Relaxed structures from a DFT study of an ordered monolayer of the alcohol C4H10O (R-OH → RO* + H*, R = butyl, H* on a surface anion) on bare AlN(10-10)

They can include metastable forms, forms that only their symmetry keeps from distorting, and reference structures, such as a clean host or a free molecule. Many lattices were held, and may come from another functional. Learned potentials proposed many of the starting structures, and made any amorphous part.

A slab (24 Al, 8 C, 20 H, 24 N and 2 O atoms), relaxed in rev-vdW-DF2 with the first 24 atoms held:
78
Lattice="8.2133 4.3864 0 -2.3426 4.3864 0 0 0 36" pbc="T T F"
N 0.482 2.393 1
N 3.22 3.856 1
N 5.958 5.318 1
Al 1.306 0.851 1.201
Al 4.044 2.313 1.201
Al 6.782 3.775 1.201
Al -1.162 2.178 1.763
Al 1.576 3.64 1.763
N -2.057 3.853 1.84
Al 4.313 5.102 1.763
N 0.681 5.315 1.84
N 3.419 6.777 1.84
N -0.898 1.683 3.64
N 1.839 3.146 3.64
N 4.577 4.608 3.64
Al -0.01 0.019 3.68
Al 2.728 1.481 3.68
Al 5.466 2.944 3.68
Al 0.197 2.927 4.512
Al 2.935 4.389 4.512
N -0.699 4.605 4.535
Al 5.672 5.851 4.512
N 2.039 6.067 4.535
N 4.776 7.529 4.535
Al 1.363 0.741 6.345
N 0.459 2.411 6.331
Al 6.842 3.667 6.346
N 3.206 3.879 6.331
N 5.954 5.347 6.334
Al 4.103 2.199 6.351
Al 1.551 3.66 7.218
Al 4.307 5.132 7.22
N 0.657 5.335 7.24
N 3.415 6.809 7.239
Al -1.172 2.201 7.258
N -2.07 3.879 7.256
Al -0.008 0.025 9.046
N 1.833 3.127 9.024
N 4.587 4.602 9.033
Al 2.771 1.485 9.073
N -0.893 1.691 9.082
Al 5.435 2.907 9.068
Al 2.877 4.476 9.737
N -0.691 4.583 9.912
N 2.045 6.051 9.904
N 4.788 7.508 9.901
Al 0.225 2.931 10
Al 5.673 5.838 9.969
H -0.841 4.981 10.858
H 4.58 7.867 10.85
O 0.778 2.524 11.601
O 5.873 5.238 11.607
H 3.821 4.818 11.877
H 5.112 2.731 12.264
C 4.805 4.85 12.442
H -0.943 2.609 12.792
H -0.04 0.303 12.857
C 0.148 2.441 12.873
C 5.021 3.482 13.071
H 4.635 5.616 13.227
H 2.925 3.121 13.443
C 0.396 1.081 13.512
H 0.557 3.236 13.531
H 1.486 0.902 13.553
H 5.979 3.501 13.624
H 1.751 5.314 13.777
C 3.878 3.08 14.004
C 1.72 6.066 14.582
H 3.791 3.815 14.824
C -0.208 0.971 14.912
H 6.914 5.529 14.85
H 5.544 7.567 14.97
H 2.664 5.99 15.147
H 0.898 5.795 15.265
H 0.191 1.784 15.547
C 5.934 8.399 15.58
H -1.198 3.843 15.707
H 5.464 8.337 16.574

A slab (24 Al, 8 C, 20 H, 24 N and 2 O atoms), relaxed in rev-vdW-DF2 with the first 24 atoms held:
78
Lattice="-7.8182 1.4622 0 -0.3952 -5.8486 0 0 0 36" pbc="T T F"
N -2.651 -4.917 1
N -7.731 -1.993 1
N -4.993 -0.531 1
Al -6.907 -3.536 1.201
Al -4.17 -2.074 1.201
Al -1.432 -0.612 1.201
Al -1.557 -3.671 1.763
N -5.19 -3.458 1.84
N -2.452 -1.996 1.84
Al -6.638 -0.746 1.763
Al -3.9 0.716 1.763
N -7.532 0.928 1.84
N -1.293 -4.165 3.64
N -6.374 -1.241 3.64
N -3.636 0.221 3.64
Al -0.405 -5.829 3.68
Al -5.485 -2.905 3.68
Al -2.747 -1.443 3.68
Al -2.936 -4.384 4.512
N -6.57 -4.168 4.535
Al -0.198 -2.921 4.512
N -3.832 -2.706 4.535
N -1.094 -1.244 4.535
Al -5.279 0.003 4.512
N -2.667 -4.888 6.331
Al -6.849 -3.648 6.344
N -7.738 -1.97 6.331
Al -1.373 -0.715 6.342
N -5.011 -0.512 6.336
Al -4.109 -2.187 6.351
Al -4.321 -5.109 7.228
Al -1.567 -3.633 7.213
N -5.217 -3.432 7.242
N -2.454 -1.958 7.239
N -7.544 0.944 7.247
Al -6.644 -0.735 7.261
Al -0.394 -5.836 9.032
N -1.287 -4.176 9.02
N -3.637 0.211 9.042
Al -5.448 -2.89 9.074
Al -2.779 -1.468 9.065
N -6.382 -1.238 9.088
Al -3.001 -4.27 9.728
N -6.556 -4.19 9.886
N -3.827 -2.705 9.887
N -1.085 -1.258 9.904
Al -0.206 -2.946 9.966
Al -5.251 -0.024 10.022
H -6.673 -3.891 10.867
H -1.254 -1.011 10.892
O -8.01 -2.03 11.639
H -2.07 -4.465 11.653
O -4.984 -0.14 11.724
H -0.672 -5.418 12.24
C -1.081 -4.38 12.235
H -5.349 -2.099 12.351
C -4.951 -1.135 12.728
H -3.898 -1.327 13.027
H -6.803 -0.521 13.606
H -3.466 -4.858 13.652
C -1.479 -4.004 13.653
H -1.861 -2.966 13.66
C -5.761 -0.686 13.939
H -1.788 -0.159 14.06
C -2.524 -4.965 14.221
H -0.565 -4.019 14.274
H -5.376 0.293 14.285
H -6.095 -2.676 14.721
C -5.739 -1.693 15.088
H -4.695 -1.857 15.417
C -2.781 -4.743 15.71
H -3.098 -3.705 15.906
H -7.632 -1.066 15.978
H -3.176 0.437 16.087
H -1.87 -4.929 16.3
C -6.586 -1.244 16.28
H -6.201 -0.3 16.701
H -6.595 -1.994 17.087

A slab (24 Al, 8 C, 20 H, 24 N and 2 O atoms), relaxed in rev-vdW-DF2 with the first 24 atoms held:
78
Lattice="8.2133 4.3864 0 -2.3426 4.3864 0 0 0 36" pbc="T T F"
N 0.482 2.393 1
N 3.22 3.856 1
N 5.958 5.318 1
Al 1.306 0.851 1.201
Al 4.044 2.313 1.201
Al 6.782 3.775 1.201
Al -1.162 2.178 1.763
Al 1.576 3.64 1.763
N -2.057 3.853 1.84
Al 4.313 5.102 1.763
N 0.681 5.315 1.84
N 3.419 6.777 1.84
N -0.898 1.683 3.64
N 1.839 3.146 3.64
N 4.577 4.608 3.64
Al -0.01 0.019 3.68
Al 2.728 1.481 3.68
Al 5.466 2.944 3.68
Al 0.197 2.927 4.512
Al 2.935 4.389 4.512
N -0.699 4.605 4.535
Al 5.672 5.851 4.512
N 2.039 6.067 4.535
N 4.776 7.529 4.535
Al 4.092 2.192 6.347
Al 6.844 3.671 6.337
N 3.184 3.861 6.314
N 5.97 5.352 6.31
Al 1.37 0.743 6.362
N 0.467 2.422 6.372
Al 4.298 5.124 7.139
N 3.42 6.795 7.196
Al 1.574 3.669 7.296
N 0.658 5.341 7.275
Al 7.031 6.584 7.269
N 6.137 8.267 7.274
N 4.604 4.573 8.864
Al 5.417 2.895 9.006
Al -0.013 0.033 9.06
Al 2.806 1.499 9.118
N 7.266 6.062 9.131
N 1.877 3.167 9.151
Al 3.048 4.52 9.906
N -0.692 4.594 9.927
Al 5.535 5.793 9.896
N 2.084 6.06 9.926
N 4.769 7.521 9.905
Al 0.2 2.922 10.011
H -0.902 4.955 10.875
H 4.517 7.778 10.872
O 4.555 4.992 11.301
O 0.339 2.312 11.656
H 1.75 3.705 12.346
H 3.701 6.49 12.484
C 4.291 5.555 12.597
H 2.707 1.464 12.727
C 1.084 2.884 12.713
H 6.222 6.515 12.821
H 3.652 4.843 13.149
C 1.935 1.839 13.428
H 0.398 3.362 13.44
H 6.143 4.86 13.441
C 5.572 5.808 13.376
H 1.279 0.982 13.68
H 3.222 3.255 14.437
C 2.599 2.379 14.696
H 1.92 5.359 14.747
H 4.71 7.277 14.714
C 5.296 6.34 14.784
H -1.008 2.962 15.088
H 4.655 5.62 15.326
H 1.821 2.751 15.386
C 1.126 5.735 15.411
C 6.574 6.594 15.584
H 0.528 4.868 15.739
H 7.173 5.672 15.677
H 1.61 6.163 16.304
H 6.352 6.955 16.6

A slab (16 Al, 4 C, 10 H, 16 N and 1 O atoms), relaxed in rev-vdW-DF2 with the first 16 atoms held:
47
Lattice="5.4756 2.9243 0 -2.3426 4.3864 0 0 0 36" pbc="T T F"
N 0.482 2.393 1
N 3.22 3.856 1
Al 1.306 0.851 1.201
Al 4.044 2.313 1.201
Al -1.162 2.178 1.763
Al 1.576 3.64 1.763
N -2.057 3.853 1.84
N 0.681 5.315 1.84
N -0.898 1.683 3.64
N 1.839 3.146 3.64
Al -0.01 0.019 3.68
Al 2.728 1.481 3.68
Al 0.197 2.927 4.512
Al 2.935 4.389 4.512
N -0.699 4.605 4.535
N 2.039 6.067 4.535
Al 1.365 0.742 6.346
N 0.47 2.416 6.328
N 3.206 3.879 6.338
Al 4.104 2.199 6.353
Al -1.17 2.208 7.225
Al 1.554 3.661 7.229
N -2.063 3.884 7.241
N 0.659 5.337 7.246
N -0.883 1.682 9.043
Al 2.776 1.484 9.077
Al 5.439 2.91 9.069
N 1.833 3.128 9.055
Al 2.888 4.48 9.75
N -0.695 4.597 9.902
N 2.053 6.05 9.909
Al 0.195 2.93 9.976
H -0.881 4.946 10.859
O 0.463 2.445 11.632
H 4.128 3.406 11.749
H -1.127 3.493 12.512
H 2.76 4.322 12.494
C 3.658 3.704 12.711
H 2.532 1.839 12.815
C -0.276 2.828 12.783
C 3.236 2.421 13.427
C -0.816 1.608 13.52
H 0.379 3.411 13.462
H 1.776 6.18 13.638
H 0.038 0.965 13.805
H 2.749 2.649 14.39
H 4.185 4.869 14.462

A slab (16 Al, 4 C, 10 H, 16 N and 1 O atoms), relaxed in rev-vdW-DF2 with the first 16 atoms held:
47
Lattice="-5.0804 2.9243 0 -0.3952 -5.8486 0 0 0 36" pbc="T T F"
N -4.994 -0.531 1
N -2.256 0.931 1
Al -4.17 -2.074 1.201
Al -1.432 -0.612 1.201
Al -1.557 -3.671 1.763
N -2.452 -1.996 1.84
Al -3.9 0.716 1.763
N -4.794 2.39 1.84
N -1.293 -4.165 3.64
N -3.636 0.221 3.64
Al -0.405 -5.829 3.68
Al -2.747 -1.443 3.68
Al -2.936 -4.384 4.512
Al -0.198 -2.921 4.512
N -3.832 -2.706 4.535
N -1.094 -1.244 4.535
Al -1.379 -0.714 6.344
N -5.001 -0.519 6.329
N -2.272 0.965 6.34
Al -4.104 -2.196 6.354
Al -1.556 -3.638 7.231
N -2.452 -1.964 7.243
Al -3.929 0.737 7.223
N -4.823 2.412 7.242
N -3.642 0.206 9.041
N -1.276 -4.169 9.065
Al -5.452 -2.906 9.072
Al -2.767 -1.471 9.072
Al -3.007 -4.265 9.688
N -3.832 -2.711 9.88
N -1.084 -1.262 9.902
Al -5.254 -0.022 10.02
H -1.211 -1.028 10.901
O -5.038 -0.202 11.721
H -0.432 -5.09 12.242
H -3.08 -2.06 12.306
C -5.04 -1.254 12.666
H -2.72 0.333 12.984
C -3.64 -1.62 13.151
H -0.58 -3.863 13.53
H -0.872 -1.346 13.501
C -2.855 -0.454 13.752
H -3.746 -2.422 13.909
C -1.495 -0.898 14.295
H -3.45 0.018 14.557
H -0.935 -0.058 14.734
H -1.622 -1.663 15.081

A slab (16 Al, 4 C, 10 H, 16 N and 1 O atoms), relaxed in rev-vdW-DF2 with the first 16 atoms held:
47
Lattice="5.4756 2.9243 0 -2.3426 4.3864 0 0 0 36" pbc="T T F"
N 0.482 2.393 1
N 3.22 3.856 1
Al 1.306 0.851 1.201
Al 4.044 2.313 1.201
Al -1.162 2.178 1.763
Al 1.576 3.64 1.763
N -2.057 3.853 1.84
N 0.681 5.315 1.84
N -0.898 1.683 3.64
N 1.839 3.146 3.64
Al -0.01 0.019 3.68
Al 2.728 1.481 3.68
Al 0.197 2.927 4.512
Al 2.935 4.389 4.512
N -0.699 4.605 4.535
N 2.039 6.067 4.535
Al 4.103 2.202 6.346
N 0.469 2.417 6.338
N 3.209 3.877 6.326
Al 1.367 0.736 6.354
Al 1.572 3.671 7.224
Al 4.29 5.124 7.225
N 0.676 5.345 7.246
N 3.396 6.799 7.246
N 1.861 3.142 9.046
N 4.568 4.591 9.046
Al 0.031 0.02 9.079
Al 2.705 1.445 9.079
Al 0.147 3.024 9.724
N -0.692 4.589 9.909
N 2.049 6.049 9.913
Al 2.935 4.382 9.987
H 1.844 6.407 10.865
O 3.179 3.8 11.616
H -0.354 2.706 12.242
H 0.306 0.275 12.281
H 2.103 1.97 12.72
C 3.345 4.531 12.822
H 2.689 5.424 12.83
C -0.684 2.026 13.066
C 0.293 0.864 13.213
C 1.716 1.324 13.524
H 0.063 4.858 13.623
H 3.018 3.89 13.664
H -0.079 0.196 14.013
H -0.656 2.655 13.977
H 1.751 1.895 14.468

A slab (40 Al, 8 C, 20 H, 40 N and 2 O atoms), relaxed in rev-vdW-DF2 with the first 40 atoms held:
110
Lattice="-1.9475 10.235 0 -7.8182 1.4622 0 0 0 36" pbc="T T F"
N -2.256 0.931 1
N -7.336 3.856 1
N -4.598 5.318 1
N -1.861 6.78 1
N -6.941 9.704 1
Al -6.512 2.313 1.201
Al -3.774 3.775 1.201
Al -1.037 5.237 1.201
Al -6.117 8.161 1.201
Al -3.379 9.623 1.201
Al -1.162 2.178 1.763
N -4.794 2.39 1.84
N -2.057 3.852 1.84
Al -6.243 5.102 1.763
Al -3.505 6.564 1.763
N -7.137 6.777 1.84
N -4.399 8.239 1.84
Al -8.585 9.489 1.763
Al -5.847 10.951 1.763
N -9.48 11.163 1.84
N -0.898 1.683 3.64
N -5.979 4.608 3.64
N -3.241 6.07 3.64
N -8.321 8.994 3.64
N -5.583 10.456 3.64
Al -0.01 0.019 3.68
Al -5.09 2.944 3.68
Al -2.352 4.406 3.68
Al -7.433 7.33 3.68
Al -4.695 8.792 3.68
Al -2.541 1.465 4.512
N -6.175 1.681 4.535
N -3.437 3.143 4.535
Al -7.621 4.389 4.512
Al -4.884 5.851 4.512
N -8.517 6.067 4.535
Al -2.146 7.314 4.512
N -5.78 7.529 4.535
N -3.042 8.991 4.535
Al -7.226 10.238 4.512
N -2.264 0.95 6.33
Al -3.714 3.665 6.346
N -7.35 3.885 6.346
N -4.614 5.335 6.327
N -1.873 6.797 6.336
Al -6.063 8.054 6.343
N -6.954 9.733 6.336
Al -6.452 2.206 6.353
Al -0.973 5.115 6.356
Al -3.318 9.507 6.353
Al -3.903 0.755 7.22
Al -1.182 2.191 7.244
N -4.802 2.427 7.246
N -2.075 3.868 7.24
Al -6.247 5.131 7.239
Al -3.531 6.582 7.217
N -4.428 8.255 7.232
Al -8.608 9.524 7.208
N -9.492 11.196 7.237
N -7.14 6.81 7.251
N -3.241 6.043 9.022
N -5.576 10.448 9.039
Al -0.007 0.005 9.111
N -0.916 1.673 9.072
Al -5.116 2.92 9.078
Al -2.306 4.39 9.067
N -5.963 4.618 9.078
Al -7.447 7.277 9.08
Al -4.651 8.799 9.052
N -8.302 8.97 9.069
Al -2.215 7.4 9.731
Al -7.29 10.386 9.689
Al -7.678 4.474 9.78
N -6.183 1.694 9.913
N -3.424 3.108 9.892
N -8.511 6.057 9.914
N -5.757 7.512 9.916
N -3.036 8.971 9.857
Al -2.542 1.426 10.021
Al -4.847 5.839 9.985
H -3.615 3.424 10.858
H -5.885 7.802 10.898
O -4.535 5.347 11.628
H -1.87 5.968 11.569
O -2.506 1.074 11.724
H -2.879 7.5 11.827
H -7.229 3.537 11.929
H -0.906 3.104 12.04
H -2.788 10.097 12
C -2.485 6.564 12.29
H -7.552 8.565 12.303
H -8.442 10.124 12.415
C -1.571 0.456 12.584
C -7.953 4.034 12.628
C -3.695 5.709 12.698
H -6.787 5.866 12.878
C -8.158 9.208 12.968
H -3.323 4.788 13.194
H -4.053 9.98 13.251
C -0.834 1.482 13.444
C -1.577 6.983 13.45
C -7.205 5.05 13.487
H -4.275 6.268 13.463
H -7.511 9.519 13.802
H -6.369 4.576 14.025
H -1.264 6.083 14.008
H -1.552 1.974 14.127
H -7.913 2.413 14.074
H -7.887 5.485 14.237
H -2.151 7.611 14.154

A slab (40 Al, 8 C, 20 H, 40 N and 2 O atoms), relaxed in rev-vdW-DF2 with the first 40 atoms held:
110
Lattice="-1.9475 10.235 0 -7.8182 1.4622 0 0 0 36" pbc="T T F"
N -2.256 0.931 1
N -7.336 3.856 1
N -4.598 5.318 1
N -1.861 6.78 1
N -6.941 9.704 1
Al -6.512 2.313 1.201
Al -3.774 3.775 1.201
Al -1.037 5.237 1.201
Al -6.117 8.161 1.201
Al -3.379 9.623 1.201
Al -1.162 2.178 1.763
N -4.794 2.39 1.84
N -2.057 3.852 1.84
Al -6.243 5.102 1.763
Al -3.505 6.564 1.763
N -7.137 6.777 1.84
N -4.399 8.239 1.84
Al -8.585 9.489 1.763
Al -5.847 10.951 1.763
N -9.48 11.163 1.84
N -0.898 1.683 3.64
N -5.979 4.608 3.64
N -3.241 6.07 3.64
N -8.321 8.994 3.64
N -5.583 10.456 3.64
Al -0.01 0.019 3.68
Al -5.09 2.944 3.68
Al -2.352 4.406 3.68
Al -7.433 7.33 3.68
Al -4.695 8.792 3.68
Al -2.541 1.465 4.512
N -6.175 1.681 4.535
N -3.437 3.143 4.535
Al -7.621 4.389 4.512
Al -4.884 5.851 4.512
N -8.517 6.067 4.535
Al -2.146 7.314 4.512
N -5.78 7.529 4.535
N -3.042 8.991 4.535
Al -7.226 10.238 4.512
Al -6.456 2.205 6.344
N -7.361 3.872 6.309
N -4.601 5.334 6.309
Al -6.056 8.053 6.344
N -6.952 9.724 6.325
N -2.249 0.958 6.358
Al -3.708 3.652 6.354
Al -0.988 5.128 6.355
N -1.888 6.811 6.357
Al -3.312 9.506 6.364
N -4.808 2.384 7.219
Al -6.267 5.138 7.152
N -7.15 6.816 7.222
Al -8.592 9.528 7.227
Al -5.858 10.96 7.221
Al -1.153 2.226 7.264
N -2.075 3.887 7.259
Al -3.543 6.564 7.252
N -4.419 8.252 7.256
N -9.485 11.207 7.27
N -5.98 4.564 8.87
Al -5.048 2.944 9.02
Al -7.478 7.295 9.049
N -8.303 9 9.044
N -5.573 10.431 9.049
Al -2.335 4.372 9.145
N -3.307 6.03 9.133
Al -4.641 8.774 9.09
Al -1.975 10.227 9.113
N -0.832 1.711 9.16
Al -2.591 1.575 9.739
Al -2.196 7.386 9.738
N -6.145 1.666 9.921
N -3.457 3.126 9.908
Al -7.536 4.578 9.913
Al -5.024 5.745 9.92
N -8.521 6.092 9.923
N -5.776 7.487 9.901
N -3.021 8.962 9.934
Al -7.21 10.225 9.975
H -6.021 7.836 10.844
H -6.253 1.992 10.893
O -6.1 4.919 11.296
O -6.947 9.671 11.618
H -4.432 10.597 11.66
H -3.613 4.87 11.901
H -4.259 2.063 12.281
H -1.738 2.781 12.271
H -2.533 7.205 12.284
H -4.934 7.095 12.5
C -2.561 0.792 12.69
H -0.507 1.532 12.654
C -6.186 5.342 12.671
H -1.481 5.805 12.655
H -7.1 5.952 12.804
C -1.522 1.894 12.896
C -3.623 5.405 12.873
C -6.97 10.339 12.863
C -3.996 1.238 12.972
C -2.405 6.326 12.952
C -4.951 6.147 13.074
H -7.984 10.75 13.069
H -6.277 4.441 13.307
H -4.258 10.149 13.317
H -3.537 4.596 13.622
H -6.768 9.591 13.658
H -1.509 2.232 13.945
H -4.053 1.655 13.997
H -2.267 6.743 13.964
H -5.062 6.448 14.133

A slab (40 Al, 8 C, 20 H, 40 N and 2 O atoms), relaxed in rev-vdW-DF2 with the first 40 atoms held:
110
Lattice="-13.2937 -1.4621 0 -0.3952 -5.8486 0 0 0 36" pbc="T T F"
N -5.389 -6.379 1
N -13.207 -4.917 1
N -2.651 -4.917 1
N -10.469 -3.455 1
N -7.731 -1.993 1
Al -12.383 -6.46 1.201
Al -9.645 -4.998 1.201
Al -6.907 -3.536 1.201
Al -4.17 -2.074 1.201
Al -1.432 -0.612 1.201
N -10.665 -6.383 1.84
Al -4.295 -5.133 1.763
N -7.927 -4.92 1.84
Al -12.113 -3.671 1.763
Al -1.557 -3.671 1.763
N -5.19 -3.458 1.84
Al -9.376 -2.209 1.763
N -13.008 -1.996 1.84
N -2.452 -1.996 1.84
Al -6.638 -0.747 1.763
N -4.031 -5.627 3.64
N -11.849 -4.165 3.64
N -1.293 -4.165 3.64
N -9.112 -2.703 3.64
N -6.374 -1.241 3.64
Al -10.961 -5.829 3.68
Al -0.405 -5.829 3.68
Al -8.223 -4.367 3.68
Al -5.485 -2.905 3.68
Al -2.747 -1.443 3.68
N -12.045 -7.092 4.535
Al -5.674 -5.846 4.512
N -9.308 -5.63 4.535
Al -2.936 -4.384 4.512
N -6.57 -4.168 4.535
Al -10.754 -2.921 4.512
Al -0.198 -2.921 4.512
N -3.832 -2.706 4.535
Al -8.017 -1.459 4.512
N -1.094 -1.244 4.535
N -5.405 -6.357 6.34
Al -9.587 -5.101 6.344
N -13.211 -4.906 6.327
N -2.664 -4.887 6.336
N -10.488 -3.423 6.343
N -7.741 -1.98 6.327
Al -1.374 -0.716 6.341
Al -12.314 -6.585 6.353
Al -6.846 -3.657 6.356
Al -4.11 -2.187 6.354
N -10.665 -6.347 7.242
Al -4.319 -5.095 7.209
N -7.953 -4.905 7.241
Al -12.14 -3.656 7.232
Al -1.557 -3.635 7.216
N -5.202 -3.428 7.24
Al -9.374 -2.175 7.229
N -13.034 -1.981 7.237
N -2.453 -1.96 7.243
Al -6.665 -0.733 7.234
N -1.278 -4.173 9.032
Al -13.659 -7.292 9.06
Al -10.975 -5.857 9.072
N -4.015 -5.644 9.071
Al -8.177 -4.377 9.074
N -11.864 -4.184 9.071
Al -5.479 -2.925 9.116
N -9.091 -2.717 9.055
Al -2.761 -1.48 9.071
N -6.385 -1.26 9.051
Al -5.748 -5.752 9.745
Al -2.987 -4.243 9.695
Al -10.815 -2.799 9.684
N -12.041 -7.097 9.863
N -9.295 -5.658 9.902
N -6.563 -4.181 9.89
N -3.827 -2.699 9.905
N -1.077 -1.263 9.906
Al -13.493 -4.434 10.023
Al -7.996 -1.501 10.023
H -9.422 -5.427 10.901
H -1.223 -0.977 10.888
O -13.525 -4.913 11.699
O -7.897 -1.689 11.736
H -6.145 -6.079 11.895
H -12.205 -2.589 11.915
H -5.251 -2.695 11.974
H -3.315 -1.058 12.131
H -7.436 -3.514 12.619
H -3.97 -5.274 12.85
H -11.273 -3.848 12.785
C -12.178 -3.208 12.835
C -7.259 -2.427 12.753
C -5.747 -2.19 12.82
C -5.347 -0.717 12.821
H -11.546 -6.471 12.907
C -13.417 -4.102 12.854
C -3.838 -0.495 12.925
H -1.024 -1.994 12.968
H -6.271 -6.014 13.621
H -13.393 -4.76 13.745
H -5.367 -2.669 13.744
H -7.716 -2.131 13.72
H -9.979 -1.711 13.684
C -10.955 -1.217 13.815
H -3.453 -0.863 13.89
C -12.074 -2.241 14.017
H -13.039 -1.711 14.125
H -11.27 -6.377 14.671
H -11.92 -2.807 14.953

A slab (40 Al, 8 C, 20 H, 40 N and 2 O atoms), relaxed in rev-vdW-DF2 with the first 40 atoms held:
110
Lattice="-1.9475 10.235 0 -7.8182 1.4622 0 0 0 36" pbc="T T F"
N -2.256 0.931 1
N -7.336 3.856 1
N -4.598 5.318 1
N -1.861 6.78 1
N -6.941 9.704 1
Al -6.512 2.313 1.201
Al -3.774 3.775 1.201
Al -1.037 5.237 1.201
Al -6.117 8.161 1.201
Al -3.379 9.623 1.201
Al -1.162 2.178 1.763
N -4.794 2.39 1.84
N -2.057 3.852 1.84
Al -6.243 5.102 1.763
Al -3.505 6.564 1.763
N -7.137 6.777 1.84
N -4.399 8.239 1.84
Al -8.585 9.489 1.763
Al -5.847 10.951 1.763
N -9.48 11.163 1.84
N -0.898 1.683 3.64
N -5.979 4.608 3.64
N -3.241 6.07 3.64
N -8.321 8.994 3.64
N -5.583 10.456 3.64
Al -0.01 0.019 3.68
Al -5.09 2.944 3.68
Al -2.352 4.406 3.68
Al -7.433 7.33 3.68
Al -4.695 8.792 3.68
Al -2.541 1.465 4.512
N -6.175 1.681 4.535
N -3.437 3.143 4.535
Al -7.621 4.389 4.512
Al -4.884 5.851 4.512
N -8.517 6.067 4.535
Al -2.146 7.314 4.512
N -5.78 7.529 4.535
N -3.042 8.991 4.535
Al -7.226 10.238 4.512
N -2.259 0.961 6.333
Al -6.452 2.203 6.344
N -7.34 3.879 6.326
Al -0.981 5.128 6.346
N -4.616 5.341 6.345
N -1.88 6.799 6.325
N -6.959 9.721 6.337
Al -3.714 3.666 6.356
Al -6.056 8.04 6.357
Al -3.317 9.509 6.352
Al -3.906 0.737 7.201
Al -1.16 2.219 7.22
N -2.064 3.887 7.245
Al -6.265 5.122 7.242
Al -3.519 6.605 7.239
N -7.164 6.792 7.246
N -4.416 8.275 7.235
Al -8.619 9.502 7.218
N -9.477 11.191 7.237
N -4.815 2.408 7.252
N -0.862 1.683 9.023
N -8.346 8.965 9.038
Al -5.033 2.959 9.08
Al -2.383 4.392 9.075
N -5.993 4.589 9.087
N -3.238 6.078 9.053
Al -7.399 7.32 9.075
Al -4.649 8.748 9.113
Al -2.001 10.201 9.056
N -5.56 10.445 9.05
Al -2.556 1.569 9.741
Al -7.24 10.227 9.717
Al -4.941 5.963 9.779
N -6.142 1.621 9.922
N -3.42 3.127 9.903
N -8.512 6.039 9.918
N -5.791 7.541 9.909
N -3.037 9.004 9.918
Al -7.635 4.376 9.999
Al -2.195 7.39 9.999
H -6.354 1.995 10.862
H -8.71 6.442 10.854
H -1.557 0.481 11.471
H -3.919 5.269 11.459
O -7.361 3.751 11.62
O -1.782 6.732 11.592
H -2.3 2.147 11.856
H -5.734 9.585 12.1
C -1.723 1.276 12.245
H -5.524 5.646 12.244
H -4.284 7.708 12.207
H -4.496 0.979 12.437
C -4.433 5.565 12.412
C -8.158 3.259 12.676
H -4.617 3.467 12.944
C -3.878 6.92 12.867
C -2.348 7.021 12.856
C -5.861 10.375 12.865
H -7.617 2.428 13.178
H -2.07 8.047 13.182
C -4.167 4.386 13.35
C -2.551 0.636 13.363
H -8.305 4.049 13.443
H -3.086 4.213 13.477
H -1.911 6.324 13.599
H -6.463 9.94 13.677
H -3.933 10.024 13.79
H -4.244 7.132 13.89
H -2.697 1.367 14.179
H -4.604 4.578 14.343
